1. tantalum diboride (No. 191), W at the Ta position: RPBE on r2SCAN geometries (remark: not checked against measurements) defect formation energy of dissolved W, chemical potentials fixed by bulk W and bulk Ta 1.76 eV
2. platinum dialuminide (No. 225), Ta at the Al position, chemical-potential range limited by precipitation of the pure elements or by vacancies forming spontaneously, without other compounds as competing phases: r²SCAN (remark: not checked against measurements) defect formation energy of dissolved Ta, Pt-rich chemical potentials, bulk Ta reference 0.00 eV, defect formation energy of dissolved Ta, Al-rich chemical potentials, bulk Ta reference 1.45 eV
3. additional lithium atom in the amorphous Ni₅₀Zr₅₀ matrix, atom relaxed after insertion at the largest voids, unweighted mean over sites: r²SCAN (remark: not checked against measurements; a learned potential made the glass) formation energy in the Li-rich limit (bulk Li reference) 0.72 eV
4. Al (Fm-3m), interstitial Ar, most stable site, Ar takes a site of Al and pushes that atom out, Ar next to 15 Al, host Al displaced off the lattice sites, Ar taken from Ar gas: r²SCAN (remark: not checked against measurements; the small cell strains the interstitial, raising its energy) E_sol (no ZPE) 8.39 eV, zero-point-corrected energy of solution ΔE_sol 8.43 eV